ordered GaP₀.₃₇₅As₀.₃₇₅Sb₀.₂₅ [Pm, #6] by r2SCAN meta-GGA => electron effective mass m* 0.07 m₀
GaAlO3 [R3c], +1% biaxial strain in the (0001) plane, other dimensions held by GGA-PBE => electron effective mass m* 0.33 m₀
BiClSe [Pnma, #62], +2.25% [010]/[001] shear strain by GGA-PBE => electron effective mass m* 0.33 m₀
Al₂GaN₆Sc₃ [Amm2, #38], biaxially strained by +1.2% in the (100) plane by r2SCAN meta-GGA (remark: doubtful) => electron effective mass m* 0.35 m₀
O₁₀Ta₃V [Pm, #6] by LAK (remark: doubtful) => electron effective mass m* 1.73 m₀
ordered Mg₀.₂₅Zn₀.₇₅O [P3m1, #156], biaxially strained by +2.4% in the (0001) plane by DFT-LDA => electron effective mass m* 0.19 m₀
C [Fd-3m], at 6 GPa by r2SCAN meta-GGA => electron effective mass m* 0.38 m₀ [experimental value: C (diamond, Fd-3m) at ambient pressure: electron mass = 0.386 m_e (single crystal, conductivity, time-resolved cyclotron resonance)]
AgBr [F4̄3m, #216], biaxially strained by +1% in the (001) plane by GFN1-xTB (tight binding) => electron effective mass m* 0.67 m₀ [experimental value: unstrained AgBr (Fm-3m): electron mass = 0.289 m_e]
GaO₆Sr₂V [Fm3̄m, #225] by GGA-PBE => electron effective mass m* 1.67 m₀
O₂SnZn [P4mm, #99] by rVV10 => electron effective mass m* 0.34 m₀
wurtzite CdS [P63mc], +1.2% biaxial strain in the (11-20) plane by rSCAN => electron effective mass m* 0.14 m₀ [experimental value: unstrained CdS (P63mc): electron mass = 0.21 m_e (average weighted mass)]
CsAu2I3 [Cmcm] by optB88-vdW => electron effective mass m* 0.29 m₀
SiO2 [P6222] by PBE+D3(BJ) => electron effective mass m* 0.53 m₀ [experimental value: SiO2 (amorphous): electron mass = 0.5 m_e (film, tunnelling effective mass, thermally grown thin oxide, Fowler-Nordheim tunnelling)]
AsO₄Ta [Cmmm, #65], at p = 1.5 GPa by GGA-PBEsol => electron effective mass m* 0.30 m₀
PbMgS2 [R-3m] by AM05 => electron effective mass m* 0.30 m₀
Li2Nb4O11 [C2/m], at 12 GPa by r2SCAN+D3(BJ) (remark: doubtful) => electron effective mass m* 1.11 m₀
ordered Ga₀.₅Al₀.₅P [P3m1, #156], at p = 2 GPa by GGA-PBE => electron effective mass m* 0.29 m₀
O₆SnSr₂Zr [I4/m, #87] by GGA-PBE => electron effective mass m* 0.49 m₀
wurtzite GaP [P63mc], +2.4% uniaxial strain along [11-20] by GGA-PBE => electron effective mass m* 0.17 m₀ [experimental value: GaP (F-43m): electron mass = 0.25 m_e (n-type, cyclotron mass, B along [100], pulsed-field cyclotron resonance)]
PbSnMoO6 [P312] by GGA-PBEsol => electron effective mass m* 0.51 m₀
Ti2Ni2AlP [R3m] by r2SCAN meta-GGA => electron effective mass m* 0.98 m₀
Sn2GeSiN4 [Cm] by vdW-DF => electron effective mass m* 0.29 m₀
ordered Zr₀.₂₅Ti₀.₇₅O₂ [C2/m, #12], at p = 6 GPa by GGA-PBE (remark: doubtful) => electron effective mass m* 0.85 m₀
GeO₇SiY₂ [Cm, #8], ε_[001] = +1.5%, uniaxial by r2SCAN meta-GGA => electron effective mass m* 0.48 m₀